First-principles data

vdW-DF-C09 predicts that Ti8Si7Ge (P2/m) (+2.4% uniaxial strain along [100], other dimensions held) has an electronic DOS in a window of about ±0.4 eV centered on the Fermi energy of 0.633 states/eV per atom.

DFT (r2SCAN) gives HfZrSi2 (P2_1/c) an electronic DOS in a window of about ±0.4 eV centered on the Fermi energy of 0.261 states/eV per atom.

DFT (PBE) predicts that Ti4Ni3P8 (P-4m2) (-2.4% biaxial strain in the (001) plane, other dimensions held) has an electronic DOS in a window of about ±0.4 eV centered on the Fermi energy of 0.444 states/eV per atom, an E(ε) − E(0) of 19.91 meV per atom and a mean in-plane stress σ_∥ (positive = tensile) of -9.367 GPa.

rSCAN gives W2S3Se (P3m1) (on the lattice of Ge2S3Se) an electronic DOS in a window of about ±0.4 eV centered on the Fermi energy of 0.449 states/eV per atom.

DFT (PBE) predicts that Y3Pd4 (R-3) (at 4 GPa) has an electronic DOS in a window of about ±0.4 eV centered on the Fermi energy of 0.516 states/eV per atom.

PBE+D3(BJ) gives TaWSSe3 (Pm) (+3% uniaxial strain along [100]) an electronic DOS in a window of about ±0.4 eV centered on the Fermi energy of 0.345 states/eV per atom, an E(ε) − E(0) of 8.468 meV per atom and a uniaxial stress σ (positive in tension) of 4.819 GPa.

DFT (PBEsol) gives ZrMo3Fe3Si6 (Cmm2) (at 20 GPa) (remark: not the ground state) an electronic DOS in a window of about ±0.4 eV centered on the Fermi energy of 0.673 states/eV per atom, a spin polarization around the Fermi energy of -6.19 % and a maximum atom-resolved spin moment of 1.747 μB.

TPSS gives ZrTiSi4 (C2/m) (+1% biaxial strain in the (010) plane) an electronic DOS in a window of about ±0.4 eV centered on the Fermi energy of 0.308 states/eV per atom.

DFT (PBEsol) predicts that hexagonal Mg2Ni (+1% biaxial strain in the (11-20) plane, other dimensions held) has an electronic DOS in a window of about ±0.4 eV centered on the Fermi energy of 0.506 states/eV per atom, an E(ε) − E(0) of 1.672 meV per atom and a mean in-plane stress σ_∥ (positive = tensile) of 1.632 GPa.

vdW-DF-cx gives spinel copper(II) gallate (remark: not the ground state; doubtful) an electronic DOS in a window of about ±0.4 eV centered on the Fermi energy of 0.494 states/eV per atom.

DFT (PBEsol) gives Zr4AlN3 (P6_3/mmc) an electronic DOS in a window of about ±0.4 eV centered on the Fermi energy of 0.260 states/eV per atom.

DFT (r2SCAN) predicts that ZrTiSn2Se8 (P2/m) has an electronic DOS in a window of about ±0.4 eV centered on the Fermi energy of 0.227 states/eV per atom.

DFT (LDA) gives ZrTa2C3 (C2/m) an electronic DOS in a window of about ±0.4 eV centered on the Fermi energy of 0.292 states/eV per atom.

DFT (PBEsol) gives CuCo5O8 (F-43m) (remark: doubtful) an electronic DOS in a window of about ±0.4 eV centered on the Fermi energy of 0.472 states/eV per atom and a spin polarization around the Fermi energy of -36.11 %.

rev-vdW-DF2 predicts that Zr3TiN2 (Pm) has an electronic DOS in a window of about ±0.4 eV centered on the Fermi energy of 0.537 states/eV per atom.

DFT (r2SCAN) predicts that W2TiVO8 (Immm) (+1.2% biaxial strain in the (001) plane) (remark: not the ground state) has an electronic DOS in a window of about ±0.4 eV centered on the Fermi energy of 0.268 states/eV per atom, a spin polarization around the Fermi energy of 52.06 % and a maximum atom-resolved spin moment of 1.538 μB.